a-InGaZnO₄ at a low density of 5.53 g/cm³, O atom (bonded to 3 In; 3.80 Å from the defect) at an O vacancy holding two H (charge +2; as one H on metal and a hydroxyl; the missing O was bonded to 1 In, 1 Ga and 1 Zn; nearest metals Zn at 1.9 Å, In at 2.1 Å, Ga at 2.7 Å, Zn at 3.4 Å and Zn at 3.4 Å) | r2SCAN meta-GGA (remark: not checked against measurements; a learned potential made the glass; without the cell's charged background, about 0.2 eV higher per unit of positive charge; with the core hole its sign may differ) | initial-state O 1s core-level binding energy shift relative to the O average in the defect-free film -0.04 eV | initial-state O 1s core-level binding energy shift relative to the same atom in the defect-free structure 0.22 eV